DFT results

Ba (P6_3/mmc) by LDA (remark: doubtful) -> mean Fermi speed 2.459 10⁵ m/s